We ran r2SCAN+rVV10 on an isolated Au atom on unsupported graphene with a 21.8° tilt GB made up of five- and seven-membered rings (adatom at its binding site) (remark: the spin state depends on the k-mesh) and found that its m_Hirshfeld(Au) is 0.50 Bohr magnetons and its total spin moment M_tot is 0 Bohr magnetons.
We ran r2SCAN+rVV10 on one Au adatom on defective free-standing monolayer 1T-PtSe2 (one Pt vacancy) (binding site reached from above the sheet) (remark: the spin state depends on the k-mesh) and found that its m_Hirshfeld(Au) is 0.19 Bohr magnetons and its total spin moment M_tot is 1 Bohr magnetons.